{"formula": "HfZrO4", "sg": "P-4m2", "case": "uniaxial [110] strain of +1%", "xc": "PBE", "calculated band gap [eV]": 4.2}
{"formula": "HfTaNbC3", "sg": "P3m1", "xc": "vdW-DF", "calculated band gap [eV]": 0.0}
{"formula": "GaY3N4", "sg": "P-43m", "xc": "PBE0", "calculated band gap [eV]": 2.2}
{"formula": "YVCoAu", "sg": "Amm2", "xc": "PBE", "calculated band gap [eV]": 0.0}
{"formula": "zinc-blende GaN", "xc": "r2SCAN+D4", "calculated band gap [eV]": 2.2, "observed": "band gap 3.3 eV (cubic)"}
{"formula": "W2MoS6", "sg": "P3m1", "case": "biaxially strained by -1.5% in the (0001) plane", "xc": "rVV10", "calculated band gap [eV]": 0.9}
{"formula": "SnSiO4", "sg": "Cmmm", "case": "biaxially strained by -1.5% in the (010) plane", "xc": "PW91", "calculated band gap [eV]": 1.7}
{"formula": "half-Heusler TiPtSn", "case": "biaxially strained by -3% in the (001) plane", "xc": "HSE06", "calculated band gap [eV]": 1.3}
{"formula": "W4Se5Te3", "sg": "P3m1", "case": "biaxially strained by +1.5% in the (0001) plane", "xc": "PBE+D3(BJ)", "calculated band gap [eV]": 0.0}
{"formula": "NiAgCu4", "sg": "Cm", "xc": "LDA", "calculated band gap [eV]": 0.0}
{"formula": "InGa2P2As", "sg": "P3m1", "xc": "PBEsol", "calculated band gap [eV]": 0.6}
{"formula": "MgCd2ZnO4", "sg": "Pmmm", "case": "under an applied pressure of 3 GPa", "xc": "LDA (VWN)", "calculated band gap [eV]": 0.0}
{"formula": "NaLiS2", "sg": "P63/mmc", "xc": "PBE", "calculated band gap [eV]": 1.2}
{"formula": "Fe9CoPd2", "sg": "P4/mmm", "xc": "PBEsol", "calculated band gap [eV]": 0.0}
{"formula": "Hf2ZrS6", "sg": "P-3m1", "xc": "HSE06@PBE", "calculated band gap [eV]": 1.7}
{"formula": "TiHfSiGe", "sg": "Pmmm", "case": "same cell size and shape as TiNbSiGe", "xc": "rev-vdW-DF2", "calculated band gap [eV]": 0.0}